{"formula": "La2PdIrIn4", "sg": "Amm2", "xc": "SOGGA", "volume [Å³/atom]": 22.5}
{"formula": "AgGaSe2O8", "sg": "C2/m", "case": "-2% biaxial strain in the (001) plane", "xc": "r²SCAN", "volume [Å³/atom]": 13.0}